Computed values

At the SOGGA11 level, GaBr2 in C2/m (under 1.5 GPa pressure) shows a directionally averaged hole effective mass (harmonic mean) of 0.979 mₑ and a median optical transition energy E_med of 7.041 eV.